Computed values

With PBEsol, we obtain for a neutral Cl vacancy (1-fold site) in Cs2TlCl5 [I4mm] (32-atom cell) a computed max. energy gap near EF of 1.904 eV and a computed E_gap (HOMO-LUMO) of 0.224 eV.
With vdW-DF3-opt1, we obtain for BeP₂ [C2/c] a computed max. energy gap near EF of 0.817 eV and a computed E_gap (HOMO-LUMO) of 0.817 eV.
Calculations on Sn₂Pt₂S₅Se₃ [Pm] with B1WC yield a computed max. energy gap near EF of 1.435 eV and a computed E_gap (HOMO-LUMO) of 1.435 eV.
Calculations on neutral Zr_Hf (site 4 of 4) in Hf₄ZrSSe₉ [P3m1] (45-atom supercell) with DD-RSH-CAM yield a computed max. energy gap near EF of 1.108 eV and a computed E_gap (HOMO-LUMO) of 1.108 eV.
With PBEsol, we obtain for Ta_Sc (site 2 of 2) in Sc₂S₃ [Fddd] (dopant: Ta, 6.25%) a computed max. energy gap near EF of 0.515 eV and a computed E_gap (HOMO-LUMO) of 0.000 eV. Experiment gives undoped Sc2S3 (Fddd) a band gap of 2.8 eV.
With HSE06, we obtain for Ge_As (site 1 of 2) in In₃Ga₃P₄As₂ [P1] (sublattice concentration 1/6) a computed max. energy gap near EF of 0.485 eV and a computed E_gap (HOMO-LUMO) of 0.000 eV.
With AM05, we obtain for Bi₂Ge₃O₉ [P6₃/m] a computed max. energy gap near EF of 3.067 eV and a computed E_gap (HOMO-LUMO) of 3.067 eV.
Calculations on wurtzite CdS [P6₃mc] with HSEsol yield a computed max. energy gap near EF of 2.098 eV and a computed E_gap (HOMO-LUMO) of 2.098 eV. Measurements on it find a band gap of 2.42 eV (hexagonal).
Calculations on KRuTeO₆ [P312] with HSE06 (remark: not the ground state) yield a computed max. energy gap near EF of 1.779 eV, a computed E_gap (HOMO-LUMO) of 1.779 eV and a maximum site-projected spin moment of 1.821 μB.
Calculations on P_N in Y₂CN₂O₂ [P3̄m1] (sublattice concentration 1/18) with B3LYP yield a computed max. energy gap near EF of 5.056 eV and a computed E_gap (HOMO-LUMO) of 5.056 eV.
With vdW-DF-C09, we obtain for Zr_Ti (5-fold site) in HfTi₂GeO₈ [Cm] (sublattice concentration 1/6) a computed max. energy gap near EF of 2.699 eV and a computed E_gap (HOMO-LUMO) of 2.699 eV.
With HSE06, we obtain for Cd₈S₃Se₃Te₂ [Pm] a computed max. energy gap near EF of 1.278 eV and a computed E_gap (HOMO-LUMO) of 1.278 eV.
Calculations on Po_S in Mg₂OS [Pmmn] (sublattice concentration 1/8) with HSE06 yield a computed max. energy gap near EF of 3.779 eV and a computed E_gap (HOMO-LUMO) of 3.779 eV.
With LDA, we obtain for Ga_Ta in ferroelectric LiTaO₃ [R3c] (dopant: Ga, 25%) a computed max. energy gap near EF of 3.649 eV and a computed E_gap (HOMO-LUMO) of 0.039 eV. When undoped LiTaO3 (R3c) is measured, the band gap is 4.7 eV.
With HSE06, we obtain for Ba₃NiO₄ [R3̄c] (remark: doubtful) a computed max. energy gap near EF of 3.534 eV.
Calculations on Ge substituting for Sn in SrCaSn2O6 [Pmn21] (1 in 8) with r2SCAN (remark: doubtful: the cell isn't fully relaxed) yield a computed max. energy gap near EF of 2.727 eV and a computed E_gap (HOMO-LUMO) of 2.727 eV.